Relaxed structures from a DFT study of Ag on Ga's site in InGaAs2 (P-4m2)

They can include metastable forms and reference structures, such as a clean host or a free molecule. Learned potentials proposed many of the starting structures, and made any amorphous part.

A periodic cell (AgAs128Ga63In64, charge -2), relaxed in DD-r2SCAN (8% exact exchange):
256
Lattice="-16.578 0 11.8196 16.578 0 11.8196 0 16.578 -11.8196" pbc="T T T"
As 0.013 14.515 -10.216
Ga -2.058 14.521 -8.864
Ga 2.071 14.471 -8.799
As 2.071 16.495 -7.495
In 0 8.28 -5.901
In -4.138 12.436 -5.912
In 0.004 12.431 -5.901
In 4.139 12.431 -5.901
In 0.039 16.54 -5.931
In 4.103 16.54 -5.931
In -8.286 16.576 -5.912
As 0.001 6.213 -4.304
As -4.145 10.362 -4.316
As -0.002 10.354 -4.309
As 4.145 10.354 -4.309
As -8.279 14.497 -4.326
As -4.141 14.508 -4.318
As -0.016 14.493 -4.294
As 4.159 14.493 -4.294
As 8.284 14.508 -4.318
Ga -6.218 10.361 -2.955
Ga -10.347 14.505 -2.964
Ga -6.209 14.505 -2.961
Ga 2.071 14.494 -2.958
Ga 10.352 14.505 -2.961
Ga 2.071 6.192 -2.926
Ga 2.071 10.347 -2.945
Ga -2.074 10.352 -2.949
Ga 6.217 10.352 -2.949
Ga -2.074 14.491 -2.945
Ga 6.217 14.491 -2.945
As -2.071 8.285 -1.591
As 2.071 8.28 -1.583
As -6.219 12.434 -1.593
As -2.082 12.422 -1.583
As 2.071 12.425 -1.588
As 6.225 12.422 -1.583
As -10.35 16.563 -1.615
In -0.039 0.04 0.022
In -0.039 4.104 0.022
In -8.285 8.295 0.008
In -4.143 8.282 0.003
In -0.001 8.269 0.017
In 4.144 8.269 0.017
In 8.286 8.282 0.003
In -8.292 12.441 0.003
In -4.15 12.427 0.008
In -0.003 12.43 0.002
In 4.146 12.43 0.002
In 8.293 12.427 0.008
In 12.435 12.441 0.003
In -12.434 12.453 0.017
As -4.21 2.072 1.587
As -0.084 2.072 1.586
As 4.226 2.072 1.586
As -8.292 6.214 1.593
As -4.141 6.211 1.594
As 0.013 6.207 1.604
As 4.13 6.207 1.604
As 8.284 6.211 1.594
As -12.436 10.36 1.595
As -8.291 10.366 1.6
As -4.144 10.356 1.6
As 0.001 10.363 1.595
As 4.142 10.362 1.595
As 8.287 10.356 1.6
As 12.434 10.366 1.6
As -12.448 14.515 1.604
As -8.294 14.512 1.594
As -4.143 14.508 1.593
As 0 14.511 1.591
As 4.142 14.511 1.591
As 8.286 14.508 1.593
As 12.437 14.512 1.594
Ga -2.108 2.072 2.889
Ga -6.214 6.21 2.95
Ga -6.221 14.512 2.95
Ga 10.364 14.512 2.95
Ag 2.071 2.072 2.955
Ga -2.058 6.202 2.955
Ga 6.201 6.202 2.955
Ga 2.071 6.251 3.021
Ga -10.369 10.365 2.96
Ga -6.218 10.361 2.955
Ga -2.067 10.358 2.96
Ga 2.071 10.399 2.964
Ga 6.209 10.358 2.96
Ga 10.36 10.361 2.955
Ga 14.511 10.365 2.96
Ga -10.377 14.521 2.955
Ga -2.07 14.509 2.955
Ga 2.071 14.525 2.956
Ga 6.213 14.509 2.955
As -2.063 0.014 4.307
As -6.219 4.143 4.315
As -2.063 4.131 4.307
As 6.206 4.131 4.307
As 2.071 4.227 4.325
As -10.365 8.287 4.317
As -6.212 8.288 4.31
As -2.067 8.285 4.316
As 6.21 8.285 4.316
As 10.355 8.288 4.31
As 2.071 8.354 4.324
As -14.507 12.368 4.324
As -10.368 12.437 4.316
As -6.223 12.435 4.31
As -2.07 12.435 4.317
As 6.213 12.435 4.317
As 10.366 12.435 4.31
As 14.511 12.437 4.316
As 2.071 12.465 4.32
In -4.126 0 5.894
In 8.268 0 5.894
In -12.435 4.14 5.923
In -8.286 4.146 5.908
In -4.126 4.145 5.894
In 8.268 4.145 5.894
In 12.429 4.146 5.908
In 0.04 4.183 5.888
In 4.103 4.183 5.888
In -12.436 8.28 5.918
In -8.284 8.294 5.902
In -4.138 8.286 5.908
In 0.004 8.291 5.919
In 4.139 8.291 5.919
In 8.281 8.286 5.908
In 12.427 8.294 5.902
In -8.297 12.436 5.908
In -4.151 12.428 5.902
In 0 12.443 5.918
In 4.142 12.443 5.918
In 8.294 12.428 5.902
In -4.149 16.576 5.908
As -12.436 2.072 7.519
As -8.281 2.072 7.499
As -4.137 2.072 7.493
As 0.006 2.072 7.462
As 4.137 2.072 7.462
As 8.28 2.072 7.493
As 12.424 2.072 7.499
As -12.436 6.213 7.515
As -8.279 6.225 7.494
As -4.141 6.215 7.501
As -0.016 6.229 7.525
As 4.159 6.229 7.525
As 8.284 6.215 7.501
As 12.422 6.225 7.494
As -8.29 10.362 7.503
As -4.145 10.36 7.503
As -0.002 10.369 7.511
As 4.145 10.369 7.511
As 8.288 10.36 7.503
As -4.156 14.497 7.494
As 0.001 14.51 7.515
As 4.142 14.51 7.515
Ga -2.049 2.072 8.836
Ga 2.071 2.072 8.828
Ga 6.192 2.072 8.836
Ga -14.507 2.072 8.902
Ga -10.351 2.072 8.868
Ga -6.204 2.072 8.856
Ga 10.347 2.072 8.855
Ga 14.493 2.072 8.868
Ga -10.347 6.218 8.855
Ga -6.209 6.218 8.859
Ga -2.074 6.232 8.875
Ga 2.071 6.228 8.862
Ga 6.217 6.232 8.875
Ga 10.352 6.218 8.859
Ga 14.49 6.218 8.855
Ga -6.218 10.361 8.865
Ga -2.074 10.37 8.871
Ga 2.071 10.375 8.874
Ga 6.217 10.37 8.871
Ga -2.088 14.505 8.855
Ga 2.071 14.53 8.894
As -6.21 -0.002 10.219
As -2.069 0.002 10.214
As 2.071 0.002 10.21
As 6.212 0.002 10.214
As 10.353 -0.002 10.219
As -6.21 4.146 10.219
As -2.069 4.143 10.214
As 2.071 4.143 10.21
As 6.212 4.143 10.214
As 10.353 4.146 10.219
As -10.35 4.16 10.205
As 14.492 4.16 10.205
As -10.364 8.285 10.229
As -6.219 8.289 10.227
As -2.082 8.3 10.236
As 2.071 8.297 10.231
As 6.225 8.3 10.236
As 10.361 8.289 10.227
As -6.217 12.434 10.227
As -2.071 12.438 10.229
As 2.071 12.442 10.237
As 6.214 12.438 10.229
As -2.085 16.563 10.205
As -14.507 4.138 10.267
In -12.396 0.04 11.842
In -8.288 0.005 11.811
In -4.136 0.001 11.812
In 0.003 0.001 11.807
In 4.14 0 11.807
In 8.279 0.001 11.812
In 12.43 0.005 11.811
In -12.396 4.104 11.842
In -8.288 4.139 11.811
In -4.136 4.143 11.812
In 0.003 4.144 11.807
In 4.14 4.144 11.807
In 8.279 4.143 11.812
In 12.43 4.139 11.811
In -4.15 8.295 11.828
In -0.003 8.293 11.822
In 4.146 8.293 11.822
In -0.001 12.453 11.836
As -8.225 2.072 13.406
As -4.114 2.072 13.41
As 0.009 2.072 13.407
As 4.134 2.072 13.407
As 8.257 2.072 13.41
As -4.143 6.214 13.413
As 0.001 6.212 13.41
As 4.142 6.212 13.41
As 0.001 10.36 13.415
Ga -10.328 2.072 14.709
Ga -6.18 2.072 14.766
Ga -2.054 2.072 14.774
Ga 2.071 2.072 14.775
Ga 6.197 2.072 14.774
Ga 10.323 2.072 14.766
Ga -6.221 6.21 14.769
Ga -2.07 6.214 14.775
Ga 2.071 6.197 14.776
Ga 6.213 6.214 14.775
Ga 2.071 10.324 14.784
As -10.372 0.014 16.126
As -6.216 0.002 16.134
As -2.068 0.001 16.139
As 2.071 0.01 16.143
As 6.211 0.001 16.139
As 10.359 0.002 16.134
As -6.216 4.143 16.134
As -2.068 4.143 16.139
As 2.071 4.135 16.143
As 6.211 4.143 16.139
As -2.07 8.287 16.137
As 2.071 8.258 16.14
In 0 0.004 17.743
In 4.143 0.004 17.743
In 0 4.14 17.743
As 0.001 2.072 19.339
As 2.071 0.007 22.087

A periodic cell (AgAs128Ga63In64), relaxed in r2SCAN:
256
Lattice="-16.6121 0 11.8449 16.6121 0 11.8449 0 16.6121 -11.8449" pbc="T T T"
As -0.001 14.508 -10.236
As 2.076 16.484 -7.582
In 0.012 16.599 -5.986
In 4.14 16.599 -5.986
In 0.001 8.289 -5.911
In -0.006 12.443 -5.921
In -4.168 16.605 -5.924
As 0.006 6.219 -4.301
As -4.156 10.38 -4.324
As -0.003 10.37 -4.318
As 4.155 10.37 -4.318
As -8.312 14.537 -4.316
As -4.159 14.53 -4.327
As -0.003 14.535 -4.345
As 4.154 14.535 -4.345
As 8.311 14.53 -4.327
Ga -6.23 10.383 -2.961
Ga -2.081 10.383 -2.961
Ga 2.076 10.381 -2.958
Ga 6.233 10.383 -2.961
Ga -6.231 14.532 -2.961
Ga -2.077 14.538 -2.975
Ga 2.076 14.54 -2.984
Ga 6.229 14.538 -2.975
Ga -2.074 6.23 -2.947
Ga 2.076 6.214 -2.921
Ga -10.386 14.536 -2.947
As -2.083 8.312 -1.595
As 2.076 8.31 -1.587
As -6.228 12.457 -1.598
As -2.076 12.464 -1.606
As 2.076 12.467 -1.609
As 6.228 12.464 -1.606
As -10.382 16.61 -1.577
As -6.218 16.61 -1.604
As 10.37 16.61 -1.604
In -4.158 8.309 0.004
In -0.007 8.321 0.002
In 4.159 8.321 0.002
In 8.31 8.309 0.004
In -8.302 12.456 0.004
In -4.15 12.463 -0.001
In 0 12.472 -0.008
In 4.152 12.472 -0.008
In 8.302 12.463 -0.001
In 12.454 12.456 0.004
In -8.291 16.606 -0.001
In 12.442 16.606 -0.001
In -0.014 0.013 0.064
In -0.014 4.141 0.064
In 4.166 4.14 0.064
As -4.249 2.077 1.584
As -8.318 6.225 1.595
As -4.164 6.233 1.6
As 8.315 6.233 1.6
As -0.001 6.258 1.609
As 4.153 6.258 1.609
As -12.46 10.363 1.597
As -8.309 10.378 1.6
As -4.152 10.388 1.6
As 0 10.402 1.597
As 4.152 10.402 1.597
As 8.304 10.387 1.6
As 12.46 10.378 1.6
As -12.459 14.508 1.609
As -8.297 14.532 1.6
As -4.142 14.541 1.595
As 0.004 14.548 1.592
As 4.148 14.548 1.592
As 8.294 14.541 1.595
As 12.449 14.532 1.6
As -0.129 2.077 1.66
As 4.281 2.077 1.66
Ga -2.191 2.077 2.938
Ag 2.076 2.077 2.961
Ga -6.242 6.226 2.959
Ga -2.084 6.236 2.961
Ga 6.235 6.236 2.961
Ga 2.076 6.344 2.985
Ga -10.386 10.371 2.964
Ga -6.23 10.383 2.961
Ga -2.074 10.394 2.964
Ga 2.076 10.443 2.96
Ga 6.226 10.394 2.964
Ga 10.382 10.383 2.961
Ga -14.536 14.422 2.985
Ga -10.377 14.529 2.961
Ga -6.218 14.539 2.959
Ga -2.068 14.545 2.961
Ga 6.22 14.545 2.961
Ga 10.37 14.539 2.959
Ga 14.529 14.529 2.961
Ga 2.076 14.563 2.961
As -2.105 0 4.314
As -6.25 4.153 4.326
As -2.105 4.153 4.314
As 6.257 4.153 4.314
As 2.076 4.282 4.263
As -10.388 8.295 4.328
As -6.235 8.304 4.322
As -2.081 8.316 4.323
As 6.233 8.316 4.323
As 10.387 8.304 4.322
As 2.076 8.401 4.338
As -14.536 12.364 4.339
As -10.38 12.449 4.323
As 14.531 12.449 4.323
As -6.225 12.461 4.322
As -2.072 12.47 4.328
As 2.076 12.502 4.332
As 6.224 12.47 4.328
As 10.377 12.461 4.322
In -8.32 0 5.93
In -12.465 4.146 5.94
In -8.32 4.153 5.93
In -4.168 4.16 5.92
In 0.012 4.166 5.859
In 4.14 4.166 5.859
In 8.32 4.16 5.92
In 12.472 4.153 5.93
In -12.462 8.289 5.934
In -8.311 8.303 5.924
In -4.157 8.311 5.919
In -0.006 8.322 5.924
In 4.158 8.322 5.924
In 8.309 8.311 5.919
In 12.462 8.303 5.924
In -12.454 12.443 5.924
In -8.303 12.454 5.919
In -4.15 12.463 5.924
In 0.002 12.476 5.934
In 4.15 12.476 5.934
In 8.302 12.463 5.924
In 12.455 12.454 5.919
In -8.292 16.605 5.92
As -12.467 2.077 7.549
As -8.314 2.077 7.531
As -4.157 2.077 7.51
As 0.011 2.077 7.457
As 4.141 2.077 7.457
As 8.309 2.077 7.51
As 12.466 2.077 7.531
As -12.466 6.219 7.544
As -8.312 6.228 7.529
As -4.159 6.235 7.517
As -0.003 6.231 7.5
As 4.154 6.231 7.5
As 8.311 6.235 7.518
As 12.464 6.228 7.529
As -8.305 10.38 7.52
As -4.156 10.385 7.52
As -0.003 10.395 7.527
As 4.155 10.395 7.527
As 8.307 10.385 7.52
As -4.148 14.537 7.529
As 0.006 14.546 7.544
As 4.146 14.546 7.544
Ga -2.062 2.077 8.844
Ga 2.076 2.077 8.837
Ga 6.214 2.077 8.844
Ga -14.536 2.077 8.93
Ga -10.388 2.077 8.906
Ga -6.229 2.077 8.881
Ga 10.381 2.077 8.881
Ga 14.539 2.077 8.906
Ga -10.386 6.23 8.898
Ga -6.231 6.233 8.884
Ga -2.077 6.227 8.87
Ga 2.076 6.225 8.861
Ga 6.229 6.227 8.87
Ga 10.383 6.233 8.884
Ga -6.23 10.383 8.884
Ga -2.081 10.382 8.884
Ga 2.076 10.384 8.887
Ga 6.233 10.382 8.884
Ga -6.23 14.532 8.884
Ga -2.074 14.536 8.898
Ga 2.076 14.551 8.924
As -2.067 0.007 10.223
As 2.076 0.007 10.219
As 6.218 0.006 10.223
As -2.067 4.147 10.223
As 2.076 4.146 10.219
As 6.218 4.147 10.223
As -6.218 4.156 10.241
As 10.37 4.156 10.241
As -6.228 8.308 10.247
As -2.076 8.301 10.239
As 2.076 8.298 10.236
As 6.228 8.301 10.239
As 10.38 8.308 10.247
As -6.232 12.457 10.247
As -14.536 4.141 10.311
As -10.382 4.155 10.268
As 14.534 4.155 10.268
As -10.378 8.312 10.25
As -2.083 12.454 10.25
As 2.076 12.456 10.258
As 6.235 12.454 10.25
As -2.078 16.61 10.268
In -4.137 0.002 11.834
In 0.006 0.005 11.827
In 4.146 0.005 11.827
In 8.289 0.002 11.834
In 0.006 4.148 11.827
In 4.146 4.148 11.827
In -8.291 4.159 11.844
In -4.137 4.151 11.834
In 8.289 4.151 11.834
In 12.442 4.159 11.844
In -4.15 8.302 11.843
In -0.001 8.293 11.837
In 4.152 8.293 11.837
In 8.302 8.302 11.843
In -0.007 12.445 11.847
In 4.159 12.445 11.847
In -12.446 0.013 11.909
As -8.212 2.077 13.429
As -4.111 2.077 13.436
As 0.012 2.077 13.434
As 4.139 2.077 13.434
As 8.262 2.076 13.436
As -4.142 6.225 13.439
As 0.004 6.217 13.437
As 4.148 6.217 13.437
As 0 10.363 13.442
Ga -10.269 2.077 14.783
Ga -6.169 2.077 14.808
Ga -2.05 2.077 14.807
Ga 2.076 2.077 14.806
Ga 6.202 2.077 14.807
Ga 10.321 2.076 14.808
Ga -6.218 6.226 14.804
Ga -2.068 6.221 14.806
Ga 2.076 6.202 14.806
Ga 6.22 6.221 14.806
Ga 2.076 10.322 14.805
Ga -2.074 10.371 14.808
As -10.355 0 16.159
As -6.21 0 16.171
As -2.064 0.004 16.176
As 2.076 0.013 16.179
As 6.216 0.004 16.176
As 10.362 0 16.171
As -2.064 4.149 16.176
As 2.076 4.14 16.179
As 6.216 4.149 16.176
As -6.21 4.153 16.171
As -2.072 8.295 16.173
As 2.076 8.263 16.177
In -4.14 0 17.775
In 0.004 0.007 17.785
In 4.148 0.007 17.785
In 0.004 4.146 17.785
As 0.006 2.077 19.394
As 2.076 0.012 22.155

A periodic cell (AgAs128Ga63In64, charge -1, net moment 1 μB), relaxed in r2SCAN:
256
Lattice="-16.6121 0 11.8449 16.6121 0 11.8449 0 16.6121 -11.8449" pbc="T T T"
As 0.005 14.523 -10.236
Ga -2.075 14.538 -8.883
As 2.076 16.499 -7.556
In 0.024 16.589 -5.97
In 4.127 16.589 -5.97
In 0.001 8.292 -5.912
In -0.002 12.449 -5.918
In -4.153 16.608 -5.93
As 0.004 6.222 -4.305
As -4.155 10.382 -4.325
As -0.003 10.373 -4.318
As 4.155 10.373 -4.318
As -8.305 14.533 -4.323
As -4.155 14.533 -4.327
As -0.008 14.532 -4.328
As 4.16 14.532 -4.328
As 8.307 14.533 -4.327
Ga -2.082 6.229 -2.957
Ga -6.23 10.383 -2.961
Ga -2.08 10.379 -2.959
Ga 2.076 10.375 -2.956
Ga 6.231 10.378 -2.958
Ga -10.378 14.536 -2.956
Ga -6.226 14.533 -2.964
Ga -2.076 14.531 -2.966
Ga 2.076 14.533 -2.976
Ga 6.228 14.53 -2.966
Ga 10.378 14.533 -2.964
Ga 2.076 6.209 -2.925
As -2.08 8.307 -1.595
As 2.076 8.304 -1.587
As -6.229 12.458 -1.597
As -2.08 12.457 -1.599
As 2.076 12.46 -1.603
As 6.232 12.457 -1.599
As -10.379 16.605 -1.594
As -6.22 16.61 -1.604
As 10.372 16.61 -1.605
In -0.024 0.025 0.048
In -0.024 4.128 0.048
In 4.176 4.128 0.048
In -8.307 8.306 0.002
In -4.155 8.305 0.003
In -0.005 8.305 0.008
In 4.157 8.305 0.008
In 8.307 8.305 0.004
In -12.455 12.46 0.009
In -8.305 12.46 0.004
In -4.153 12.459 0.003
In -0.001 12.465 -0.004
In 4.153 12.465 -0.004
In 8.305 12.459 0.003
In 12.457 12.461 0.004
As -4.237 2.077 1.587
As -0.113 2.077 1.634
As 4.265 2.076 1.634
As -8.314 6.225 1.596
As -4.158 6.229 1.599
As 0.005 6.242 1.609
As 4.147 6.242 1.609
As 8.309 6.229 1.6
As -12.461 10.37 1.598
As -8.308 10.382 1.602
As -4.152 10.383 1.602
As 0 10.394 1.598
As 4.151 10.395 1.598
As 8.304 10.383 1.602
As 12.46 10.382 1.602
As -12.465 14.523 1.609
As -8.302 14.536 1.6
As -4.146 14.54 1.596
As 0.003 14.545 1.593
As 4.149 14.545 1.593
As 8.298 14.54 1.596
As 12.454 14.536 1.6
Ga -2.162 2.077 2.921
Ag 2.076 2.076 2.962
Ga -6.236 6.225 2.958
Ga -2.075 6.227 2.961
Ga 6.226 6.227 2.961
Ga 2.076 6.314 3.001
Ga -10.388 10.377 2.965
Ga -6.23 10.382 2.961
Ga -2.072 10.388 2.965
Ga 2.076 10.434 2.964
Ga 6.224 10.388 2.965
Ga 10.382 10.383 2.961
Ga -14.536 14.451 3.002
Ga -10.386 14.538 2.962
Ga -6.225 14.54 2.958
Ga -2.07 14.542 2.961
Ga 6.222 14.542 2.961
Ga 10.376 14.541 2.958
Ga 2.076 14.56 2.962
As -2.09 0.006 4.314
As -2.09 4.147 4.314
As 6.242 4.147 4.314
As -6.242 4.152 4.325
As 2.076 4.266 4.289
As -10.387 8.298 4.327
As -6.231 8.304 4.321
As -2.077 8.31 4.323
As 6.228 8.31 4.323
As 10.383 8.304 4.321
As 2.076 8.39 4.336
As -14.536 12.375 4.336
As -10.384 12.455 4.323
As -6.229 12.461 4.321
As -2.073 12.466 4.327
As 2.076 12.498 4.331
As 6.225 12.467 4.327
As 10.381 12.461 4.321
As 14.536 12.455 4.323
In -8.312 0 5.927
In -12.462 4.147 5.939
In -8.312 4.153 5.927
In -4.153 4.157 5.915
In 0.024 4.177 5.875
In 4.127 4.177 5.875
In 8.305 4.157 5.914
In 12.464 4.153 5.926
In -12.461 8.292 5.933
In -8.306 8.305 5.92
In -4.152 8.308 5.92
In -0.002 8.316 5.927
In 4.154 8.316 5.927
In 8.304 8.308 5.919
In 12.458 8.306 5.92
In -12.458 12.449 5.927
In -8.308 12.457 5.919
In -4.154 12.459 5.92
In 0.001 12.473 5.933
In 4.151 12.473 5.933
In 8.306 12.46 5.92
In 12.46 12.458 5.919
In -8.307 16.608 5.914
As -12.464 2.076 7.544
As -8.307 2.076 7.525
As -4.152 2.077 7.51
As 0.009 2.077 7.465
As 4.142 2.077 7.465
As 8.304 2.077 7.51
As 12.459 2.076 7.525
As -12.464 6.222 7.54
As -8.305 6.232 7.522
As -4.155 6.232 7.518
As -0.008 6.234 7.517
As 4.16 6.234 7.517
As 8.306 6.232 7.518
As 12.457 6.232 7.521
As -8.305 10.382 7.52
As -4.155 10.383 7.52
As -0.003 10.392 7.527
As 4.155 10.392 7.527
As 8.307 10.384 7.52
As -4.155 14.533 7.521
As 0.004 14.543 7.54
As 4.148 14.543 7.54
Ga -2.057 2.077 8.848
Ga 2.076 2.076 8.84
Ga 6.209 2.077 8.848
Ga -14.536 2.076 8.927
Ga -10.38 2.076 8.899
Ga -6.223 2.077 8.879
Ga 10.375 2.077 8.878
Ga 14.532 2.076 8.899
Ga -10.378 6.229 8.889
Ga -6.226 6.232 8.881
Ga -2.076 6.235 8.88
Ga 2.076 6.233 8.869
Ga 6.228 6.235 8.879
Ga 10.378 6.232 8.881
Ga -6.23 10.382 8.884
Ga -2.079 10.387 8.887
Ga 2.076 10.39 8.89
Ga 6.231 10.387 8.887
Ga -2.082 14.536 8.889
Ga 2.076 14.556 8.92
As -2.069 0.004 10.228
As 2.076 0.005 10.223
As 6.221 0.005 10.228
As -2.069 4.148 10.228
As 2.076 4.148 10.224
As 6.221 4.148 10.228
As -6.221 4.155 10.241
As 10.372 4.155 10.24
As -10.381 8.307 10.25
As -6.229 8.307 10.248
As -2.08 8.308 10.247
As 2.076 8.305 10.243
As 6.232 8.308 10.246
As 10.381 8.307 10.247
As -6.231 12.458 10.248
As -14.536 4.143 10.302
As -10.379 4.16 10.251
As 14.531 4.16 10.251
As -2.079 12.458 10.25
As 2.076 12.461 10.258
As 6.231 12.458 10.25
As -2.081 16.605 10.251
In -8.297 -0.001 11.841
In -4.14 0.002 11.835
In 0.005 0.003 11.829
In 4.147 0.003 11.829
In 8.292 0.002 11.834
In 12.449 -0.001 11.84
In 0.005 4.15 11.829
In 4.147 4.15 11.829
In -8.297 4.154 11.841
In -4.14 4.151 11.835
In 8.292 4.151 11.834
In 12.449 4.154 11.84
In -4.153 8.306 11.848
In -0.001 8.3 11.842
In 4.153 8.3 11.841
In -12.436 0.025 11.893
In -0.005 12.46 11.854
As -8.223 2.076 13.432
As -4.115 2.076 13.437
As 0.011 2.076 13.435
As 4.141 2.076 13.434
As 8.267 2.077 13.437
As -4.146 6.225 13.441
As 0.003 6.22 13.438
As 4.15 6.22 13.438
As 0.001 10.371 13.443
Ga -10.299 2.077 14.766
Ga -6.178 2.076 14.803
Ga -2.053 2.076 14.806
Ga 2.076 2.076 14.806
Ga 6.205 2.077 14.806
Ga 10.33 2.077 14.803
Ga -6.225 6.225 14.803
Ga -2.07 6.223 14.806
Ga 2.076 6.205 14.807
Ga 6.223 6.223 14.806
Ga 2.076 10.331 14.81
Ga -2.072 10.377 14.81
As -10.37 0.006 16.159
As -6.218 0.001 16.17
As -2.067 0.003 16.175
As 2.076 0.012 16.178
As 6.219 0.003 16.175
As 10.37 0.001 16.17
As -2.067 4.15 16.175
As 2.076 4.141 16.178
As 6.22 4.15 16.175
As -6.218 4.152 16.17
As -2.073 8.299 16.172
As 2.076 8.267 16.175
In -4.148 -0.001 17.771
In 0.003 0.005 17.784
In 4.15 0.006 17.784
In 0.003 4.147 17.784
As 0.004 2.076 19.389
As 2.076 0.01 22.147
